Computed values

compound	symmetry	theory	net moment [μB/atom]
Sc₅Co₄Pt	P4/mmm	r2SCAN	0.12